PBEsol predicts that a (110)-oriented surface of monoclinic Si [C2/m] (film thickness: 6.5 Å, termination: H) has a surface energy γ relative to the bulk crystal and gas-phase H2 of 0.140 J/m^2.